First-principles data

Crystal & Case & Theory & Remark & Segregation energy from the same sort of site in bulk Al3Sc (negative if bound) at the most stable site [eV] \\
\hline
titanium on the Sc sublattice at the Σ5 (310)[001] symmetric tilt grain boundary in L1₂-ordered Al3Sc & 0.95 solute atoms per nm² & RPBE & not checked against measurements & -0.23 \\